| Crystal | Symmetry | System | Functional | Result |
|---|---|---|---|---|
| Cr11FeSi24 | C222 | - | r2SCAN | bulk modulus 211 GPa |
| LaAuSn | F-43m | - | r2SCAN | bulk modulus 75 GPa |
| (211)-oriented L21 ZnNi₂Ge surface | - | NSP calculation | r2SCAN | work function 4.70 eV |
| CsSbO₂ | C2/c | - | HSE06 | computed band gap 3.46 eV |
| Li2Cu2Al | R-3m | - | r2SCAN | volume 12.9 Å³ per atom |
| LaTa2Ru3 | P4/mmm | - | r2SCAN | density 12.41 g/cm³; energy above competing phases 13 meV/atom; cohesive energy 6.83 eV/atom; states at Fermi level 0.62 per eV per atom |
| Cr₆C₅ | C2/m | - | r2SCAN | bulk modulus 196 GPa |
| Ti₅CN₃ | R3m | - | r2SCAN | mean surface energy of the equilibrium shape 1.76 J/m²; share of the equilibrium shape on its main form of face 97 %; flatness of the equilibrium shape 1; elongation of the equilibrium shape 1; sphericity of the equilibrium shape 0.82; formation energy of a 5 nm particle -1.416 eV per atom |